Simulation summary

gas-phase reaction In(NMe2)3 + H2O → In(NMe2)2(OH) + HNMe2 by ωB97M-V//PBE0-D3(BJ) (remark: not checked against measurements; the saddle lies below the separated products; the reactants first form a complex; the barrier from the reactants' complex may be much higher) -> Gibbs energy of activation at 298 K and 1 bar (one step, from separated reactants) 0.0 kJ/mol, Gibbs energy of activation at 500 K and 1 bar (one step, from separated reactants) 30 kJ/mol